Computed values

ScAu2Ga (Fm-3m, no. 225); r2SCAN; density 11.93 g cm⁻³; E_coh 4.06 eV per atom; density of states at the Fermi level 0.41 per eV per atom